H-adatom-decorated Zr_Mo in isolated 1L 2H-MoSe2
functional: dielectric-dependent range-separated hybrid r2SCAN
remark: a charge is only barely stable
most stable charge with Fermi level in mid gap: -1 e
highest stable charge: 1 e
lowest stable charge: -1 e

substitutional In on the Se site in freestanding 1T-PtSe2 monolayer
functional: rev-vdW-DF2
most stable charge with Fermi level in mid gap: 0.00 e